DFT results

compound & symmetry & case & functional & remark & result \\
\hline
hafnium tin oxide Hf3SnO8 & P2 & substitutional fluorine impurity at the oxygen site, site 2e, (x, y, z) = (0.28, 0.21, 0.82), μ limit with the lowest defect E_form & r²SCAN with HSE06 band edges & - & formation energy with Fermi level in mid gap -0.19 eV \\
LaCrO3(110) (Pnma)/FeSe2(001) (Pnnm) stack & - & - & r²SCAN+rVV10 with HSE06 band edges & - & valence offset (film less substrate) -1.22 eV; conduction offset (film less substrate) 1.64 eV \\
Hf-Ti-Sn compound HfTi2Sn & P4/mmm & - & r²SCAN + SOC & - & magnetic anisotropy constant -0.28 MJ/m³; magnetic anisotropy energy -0.068 meV per magnetic atom \\
scheelite LuNbO4 & - & antisite niobium on the lutetium sublattice, in the growth environment that most promotes this defect & r²SCAN with HSE06 band edges & further charges may be stable & formation energy with Fermi level in mid gap -1.15 eV \\
La-Ru-Ir-In compound La2RuIrIn4 & Amm2 & - & r²SCAN & - & field gradient Vzz (Ir) 38.6 ×10²¹ V/m²; field gradient's asymmetry (Ir) 0.10 \\
calcium lanthanum carbide CaLaC & C2/m & - & r²SCAN & - & net moment 0.00 μB per atom \\
fergusonite LaNbO4 & - & niobium self-interstitial & r²SCAN with HSE06 band edges & - & zero phonon line (electron capture at charge +5) 2.78 eV; relaxation energy (electron capture at charge +5) 0.85 eV; mean phonon energy (electron capture at charge +5) 65 meV; lower bound on the Huang Rhys factor (electron capture at charge +5) 13.0; classical barrier to nonradiative capture (electron capture at charge +5) 1.10 eV; emission peak if radiative (electron capture at charge +5) 1.93 eV \\
TiMn & Fd-3m & - & r²SCAN & - & net moment 1.12 μB per atom \\
manganese gold bromide MnAuBr4 & P-1 & - & r²SCAN+U+rVV10 & - & largest spin moment within a sphere 4.42 μB \\
Pt-Au compound PtAu3 & R-3m & - & r²SCAN & - & least unscreened plasma energy over polarisations 6.76 eV; lowest plasmon 23.76 eV \\
Bi2Ge3S6 & C2/m & - & HSE06 + SOC & - & undoped conductivity over relaxation time (third, 300 K) 0.00028 ×10¹⁸ per Ω m s; undoped conductivity over relaxation time (third, 600 K) 0.033 ×10¹⁸ per Ω m s; undoped conductivity over relaxation time (third, 900 K) 0.21 ×10¹⁸ per Ω m s \\
Pd-Au-Zn compound PdAu2Zn4 & Cmmm & gold-197 Mössbauer spectra & r²SCAN & - & quadrupole splitting (Au) 1.19 mm/s; field gradient Vzz (Au) 11.1 ×10²¹ V/m²; field gradient's asymmetry (Au) 0.19 \\
F-43m CdSe(110) on R-3m KBiS2(10-14) & - & - & r²SCAN+rVV10 with HSE06 band edges & this method missed its lab check & conduction offset (film less substrate) -0.05 eV \\
calcium gold phosphide Ca2AuP & R-3m & gold-197 Mössbauer spectra & r²SCAN+rVV10 & - & quadrupole splitting (Au) -0.54 mm/s; field gradient Vzz (Au) -5.10 ×10²¹ V/m²; field gradient's asymmetry (Au) 0.00 \\
Bi2O2Se(103) (I4/mmm)/LiTa3O8(11-1) (C2/c) stack & - & - & r²SCAN+rVV10 with HSE06 band edges & - & conduction offset (film less substrate) -2.25 eV \\
magnesium manganese silicide MgMn6Si6 & P6/mmm & - & r²SCAN + SOC & - & magnetic anisotropy constant 0.22 MJ/m³; magnetic anisotropy energy 0.039 meV per magnetic atom \\
magnesium sulfide MgS & R3m & hole carriers & r²SCAN + SOC & - & highest power factor over relaxation time (300 K) 9.3 ×10¹⁰ W/(m K² s); highest power factor over relaxation time (600 K) 30 ×10¹⁰ W/(m K² s); highest power factor over relaxation time (900 K) 50 ×10¹⁰ W/(m K² s) \\
barium gallium niobium oxide Ba2GaNbO6 & Fm-3m & substitutional magnesium impurity at the gallium site, in the growth environment that most promotes this defect & r²SCAN with HSE06 band edges & - & formation energy with Fermi level in mid gap -0.18 eV \\
Cs6Br3Cl2 & C2/m & - & HSE & - & calculated band gap 0.66 eV \\
calcium gold phosphide CaAu2P4 & Fddd & - & r²SCAN & - & field gradient Vzz (Au) -76.3 ×10²¹ V/m²; field gradient's asymmetry (Au) 0.20 \\
BiSeI & Pnma & - & HSE06 + SOC & - & undoped Seebeck coefficient with scattering by density of states (600 K) -808 μV/K \\
chromium iridium oxide CrIrO4 & P2/c & iridium-193 Mössbauer spectra & r²SCAN & - & quadrupole splitting (Ir) 2.40 mm/s; field gradient Vzz (Ir) 14.6 ×10²¹ V/m²; field gradient's asymmetry (Ir) 0.63 \\
Ba(ClO4)2·3H2O & P63/m & hole carriers & HSE06 + SOC & The holes are so heavy that they may hop rather than move in bands, which the calculation assumes & highest power factor over relaxation time (600 K) 11 ×10¹⁰ W/(m K² s); highest power factor over relaxation time (900 K) 8.8 ×10¹⁰ W/(m K² s) \\
Sm2Co(SO4)2(TeO3)2 & P-1 & at 300 K & r²SCAN+U & - & frequency below which heat is carried in 100 nm grains (50%) 48 cm-1; frequency below which heat is carried in 100 nm grains (90%) 189 cm-1 \\